At the r2SCAN with HSE06 band edges level, Cl replacing O (Cl_O) in Y2Mo3O12 (yttrium molybdenum oxide) (P-42_1m) (at (0.04, 0.81, 0.1), Wyckoff 8f) shows a no. of unpaired e⁻ (charge +1) of 0.00 and a no. of unpaired e⁻ (charge 0) of 1.
At the r2SCAN+rVV10 with HSE06 band edges level, Si replacing Al (Si_Al) in Sr3AlSb3 (strontium aluminum antimonide) (Cmce) shows a no. of unpaired e⁻ (charge +1) of 0.00 and a no. of unpaired e⁻ (charge 0) of 1.
At the r2SCAN with HSE06 band edges level, C replacing O (C_O) in Mg3TeO6 (R3) (9b (0.04, 0.7, 0.77)) (remark: further charges may be stable) shows a no. of unpaired e⁻ (charge +4) of 0.00, a no. of unpaired e⁻ (charge +3) of 1, a no. of unpaired e⁻ (charge +2) of 0.00, a no. of unpaired e⁻ (charge 0) of 2 and a no. of unpaired e⁻ (charge -1) of 1.
At the r2SCAN with HSE06 band edges level, a Se monovacancy (V_Se) in MgZn3Se4 (magnesium zinc selenide) (I-42m) shows a no. of unpaired e⁻ (charge +2) of 0.00, a no. of unpaired e⁻ (charge 0) of 0.00 and a no. of unpaired e⁻ (charge -1) of 1.
According to r2SCAN with HSE06 band edges, a C monovacancy (V_C) in LiC2O2 (C2/m) (atomic position 4i: 0.36, 0, 0.33) has a no. of unpaired e⁻ (charge +1) of 1, a no. of unpaired e⁻ (charge 0) of 0.00 and a no. of unpaired e⁻ (charge -1) of 1.
At the r2SCAN+rVV10 with HSE06 band edges level, an Al monovacancy (V_Al) in Cu2InAlTe4 (copper indium aluminum telluride) (I-4) shows a no. of unpaired e⁻ (charge 0) of 1, a no. of unpaired e⁻ (charge -1) of 0.00, a no. of unpaired e⁻ (charge -2) of 1 and a no. of unpaired e⁻ (charge -3) of 0.00.
According to r2SCAN with HSE06 band edges, a Si antisite on the P site (Si_P) in chalcopyrite BeSiP2 has a no. of unpaired e⁻ (charge 0) of 1 and a no. of unpaired e⁻ (charge -1) of 0.00.
According to r2SCAN+rVV10 with HSE06 band edges, F on Se's site in CuHgSeBr (Pmma) has a no. of unpaired e⁻ (charge +1) of 0.00, a no. of unpaired e⁻ (charge 0) of 1 and a no. of unpaired e⁻ (charge -1) of 0.00.
According to r2SCAN with HSE06 band edges, O replacing P (O_P) in chalcopyrite ZnGeP2 (I-42d) has a no. of unpaired e⁻ (charge +1) of 0.00, a no. of unpaired e⁻ (charge 0) of 1 and a no. of unpaired e⁻ (charge -1) of 0.00.
According to r2SCAN+rVV10 with HSE06 band edges, W on Nb's site in KCu2NbSe4 (Ama2) has a no. of unpaired e⁻ (charge +1) of 0.00, a no. of unpaired e⁻ (charge 0) of 1 and a no. of unpaired e⁻ (charge -1) of 2.
According to r2SCAN with HSE06 band edges, an O self-interstitial (O_i) in pseudowollastonite-type SrSiO3 has a no. of unpaired e⁻ (charge +1) of 1, a no. of unpaired e⁻ (charge 0) of 0.00, a no. of unpaired e⁻ (charge -1) of 1 and a no. of unpaired e⁻ (charge -2) of 0.00.
At the r2SCAN+rVV10 with HSE06 band edges level, vanadium replacing Na in RbNaS (rubidium sodium sulfide) (P4/nmm) (remark: further charges may be stable) shows a no. of unpaired e⁻ (charge +2) of 2, a no. of unpaired e⁻ (charge +1) of 3 and a no. of unpaired e⁻ (charge 0) of 4.
According to r2SCAN+rVV10 with HSE06 band edges, a P monovacancy (V_P) in Cd2Sn2AsP3 (C2) (4c site (0.25, 0.26, 0.74)) (remark: further charges may be stable) has a no. of unpaired e⁻ (charge +1) of 0.00, a no. of unpaired e⁻ (charge 0) of 1 and a no. of unpaired e⁻ (charge -1) of 0.00.
According to r2SCAN with HSE06 band edges, a Sc monovacancy (V_Sc) in Ni2Sc2O7 (nickel scandium oxide) (Fd-3m) (remark: further charges may be stable) has a no. of unpaired e⁻ (charge -3) of 0.00.
At the r2SCAN with HSE06 band edges level, a Mg monovacancy (V_Mg) in AgMg2InS4 (silver magnesium indium sulfide) (I-42m) (remark: further charges may be stable) shows a no. of unpaired e⁻ (charge +2) of 0.00, a no. of unpaired e⁻ (charge 0) of 2, a no. of unpaired e⁻ (charge -1) of 1 and a no. of unpaired e⁻ (charge -2) of 0.00.
At the r2SCAN with HSE06 band edges level, Ge vacancy in Be2Ge2AsP3 (C2) (remark: further charges may be stable) shows a no. of unpaired e⁻ (charge +1) of 1 and a no. of unpaired e⁻ (charge 0) of 0.00.
At the r2SCAN+rVV10 with HSE06 band edges level, N replacing O (N_O) in In2MoO4(TeO3)2 (P2_1/c) (Wyckoff position 4e at (0.08, 0.05, 0.33)) shows a no. of unpaired e⁻ (charge +1) of 0.00, a no. of unpaired e⁻ (charge 0) of 1 and a no. of unpaired e⁻ (charge -1) of 0.00.
According to r2SCAN with HSE06 band edges, Ni on Li's site in Li7TaO6 (R3) (site 9b at 0.02 0.73 0.56) has a no. of unpaired e⁻ (charge +3) of 2, a no. of unpaired e⁻ (charge +2) of 1, a no. of unpaired e⁻ (charge +1) of 2, a no. of unpaired e⁻ (charge 0) of 1 and a no. of unpaired e⁻ (charge -1) of 0.00.
At the r2SCAN with HSE06 band edges level, Nb on Si's site in Zn2Si2As3P (C2) shows a no. of unpaired e⁻ (charge +1) of 0.00, a no. of unpaired e⁻ (charge 0) of 1 and a no. of unpaired e⁻ (charge -1) of 2.
At the r2SCAN with HSE06 band edges level, a Mg self-interstitial (Mg_i) in Mg5SeS4 (I4/mmm) (remark: further charges may be stable) shows a no. of unpaired e⁻ (charge +2) of 0.00 and a no. of unpaired e⁻ (charge +1) of 1.
At the r2SCAN with HSE06 band edges level, the H interstitial (H_i) in monoclinic AlNbO4 shows a no. of unpaired e⁻ (charge +1) of 0.00, a no. of unpaired e⁻ (charge 0) of 1 and a no. of unpaired e⁻ (charge -1) of 0.00.
At the r2SCAN with HSE06 band edges level, Cl replacing O (Cl_O) in BaZn(BO3)F (P-6) shows a no. of unpaired e⁻ (charge +1) of 0.00, a no. of unpaired e⁻ (charge 0) of 1 and a no. of unpaired e⁻ (charge -1) of 0.00.
At the r2SCAN+rVV10 with HSE06 band edges level, I replacing Se (I_Se) in CsSnSe3 (cesium tin selenide) (P-1) (atomic position 2i: 0.34, 0.21, 0.95) shows a no. of unpaired e⁻ (charge +1) of 0.00, a no. of unpaired e⁻ (charge 0) of 1 and a no. of unpaired e⁻ (charge -1) of 0.00.
According to r2SCAN with HSE06 band edges, a Te self-interstitial (Te_i) in Be2TeSe (I-42d) has a no. of unpaired e⁻ (charge +2) of 0.00, a no. of unpaired e⁻ (charge +1) of 1 and a no. of unpaired e⁻ (charge 0) of 0.00.